DFT results

We ran a mean-field microkinetic model on rev-vdW-DF2 (worse than guessing on published processes) on thermal ALD of Ni2Si on Ni-terminated δ-Ni2Si(100) (b < a < c setting) using NiCl2 followed by Si3H8 (doses: 10 Pa for 2 s then 100 Pa for 10 s, with 5 s purges) (remark: this model missed its lab check; growth from the precursor alone may be false; some by-products' volatility is assumed; saturation is unsure, as dense layers rebuild the surface; by-products leave only because the model's crowding weakens their binding; unlimited, CVD-like growth from an endless supply of gas, off the film's composition; the amount may depend on the film's assumed reach) and found that its net growth per cycle (GPC) of Ni at 400 °C is 61 atoms/nm² and its net growth per cycle (GPC) of Si at 400 °C is 120 atoms/nm².